Calculated properties

Task: estimate the DFT-HSE06 result for tantalum atom replacing hafnium in a free-standing 1T-HfS2 monolayer (remark: depends on the cell's size; a charge is only barely stable; such values missed their lab check).
Answer: (−/0) thermodynamic transition level above the valence band edge 2.05 eV, (−/0) thermodynamic transition level below the conduction band edge 0.13 eV and charge-state transition energy E(0/-1) on the absolute vacuum scale -5.01 eV

Task: estimate the DFT-HSE06 result for Ga on As's site next to Te on As's site in zinc-blende GaAs [F-43m] (in its lowest form at each charge).
Answer: (−/0) thermodynamic transition level above the valence band edge 0.54 eV, pressure coefficient of the (0/-1) charge transition level with respect to the valence band edge 3 meV/GPa and pressure coefficient of EC − ε(0/-1) 114 meV/GPa

Q: What does DFT-HSE06 give for Bi on Al's site in InAl3P4 [P-43m] (an ordered alloy) (remark: spin-orbit coupling matters here, and is left out; the host's gap may be too narrow)?
A: The (+/2+) thermodynamic transition level above the valence band edge is 0.61 eV, the (+/2+) thermodynamic transition level below the conduction band edge is 1.79 eV, the (0/+) thermodynamic transition level above the valence band edge is 1.15 eV and the (0/+) thermodynamic transition level below the conduction band edge is 1.25 eV.

Q: What does DD-r2SCAN give for a defect pair of a Li substitutional on Al and a Li substitutional on Al in AlN (ground-state structure at each charge state q) (remark: the pair may not be bound; not checked against measurements)?
A: The (3−/2−) thermodynamic transition level above the valence band edge is 2.76 eV, the pressure coefficient of the (-2/-3) charge transition level with respect to the valence band edge is 3 meV/GPa and the pressure coefficient of EC − ε(-2/-3) is 41 meV/GPa.

Q: What does DFT-HSE06 give for Y on Ti's site in tetragonal BaTiO3 [P4mm] (remark: the perfect host is probably unstable at 0 K; the host's gap is unsure; set by a bond between the host's own atoms, which hardly bind the guest; not checked against measurements)?
A: The (−/+) thermodynamic transition level above the valence band edge is 0.42 eV and the (−/+) thermodynamic transition level below the conduction band edge is 2.93 eV.

Q: What does DFT-HSE06 give for a defect pair of Se at a substitutional site and Te at a substitutional site in Si (ground-state structure at each charge state q)?
A: The (+/2+) thermodynamic transition level above the valence band edge is 0.76 eV, the pressure coefficient of the (+2/+1) charge transition level with respect to the valence band edge is -7 meV/GPa and the pressure coefficient of EC − ε(+2/+1) is -11 meV/GPa.

Q: What does DFT-HSE06 give for an Ir substitutional on Ga in GaSb (remark: an unsure finite-size correction; spin-orbit coupling matters here, and is left out; less sure for a partly filled d or f shell; a charge may not be stable)?
A: The (0/+) thermodynamic transition level above the valence band edge is 0.08 eV and the (0/+) thermodynamic transition level below the conduction band edge is 0.80 eV.

Task: estimate the DFT-HSE06 result for a defect pair of a Ca substitutional on Ga and a Cd substitutional on Ga in GaN (M_tot = 0 μ_B at q = 0, M_tot = 1 μ_B at q = -1) (remark: the spin is unsure; may be a broken-symmetry spin state).
Answer: (−/0) thermodynamic transition level above the valence band edge 0.40 eV and (−/0) thermodynamic transition level below the conduction band edge 2.81 eV

As measured, PbS (Fm-3m) has a defect level below the conduction band of 0.02 eV (for Cu, donor, interstitial, Hall effect).
Q: What does r2SCAN+rVV10 with HSE06 band edges + a hydrogenic model with r2SCAN's band mass give for interstitial Cu in B1 PbS (remark: a lower state may be missing; spin-orbit coupling matters here, and is left out; less sure for a partly filled d or f shell; this method missed its lab check)?
A: The (0/+) thermodynamic transition level above the valence band edge is 0.80 eV and the (0/+) thermodynamic transition level below the conduction band edge is 0.00 eV.

Q: What does G0W0 from r2SCAN + r2SCAN relaxation energies give for interstitial Pd in zinc-blende ZnS [F-43m] (remark: a lower state may be missing; less sure for a partly filled d or f shell; a charge may not be stable; the host's gap may be too narrow; not converged with the cell's size; not checked against measurements)?
A: The (+/2+) thermodynamic transition level above the valence band edge is 0.35 eV.

Task: estimate the DD-RSH-CAM result for interstitial Au in cubic La2O3 [Ia-3] (remark: a lower state may be missing; spin-orbit coupling matters here, and is left out; the carriers may be the host's own; less sure for a partly filled d or f shell; r2SCAN misplaces the host's 4f levels; the host's gap may be too wide; this method missed its lab check).
Answer: (+/3+) thermodynamic transition level above the valence band edge 2.07 eV and (+/3+) thermodynamic transition level below the conduction band edge 4.15 eV

Q: What does DFT-r2SCAN give for Ni on Ti's site in anatase TiO2 [I41/amd] (net spin 1 μB at charge -1 and 2 μB at charge -2) (remark: this method missed its lab check)?
A: The (2−/−) thermodynamic transition level above the valence band edge is 1.29 eV and the (2−/−) thermodynamic transition level below the conduction band edge is 1.23 eV.